Computed values

| crystal | symmetry | functional | E_form [eV/atom] |
|---|---|---|---|
| Y4CrGa12 | Im-3m | GGA-PBE | -0.5 |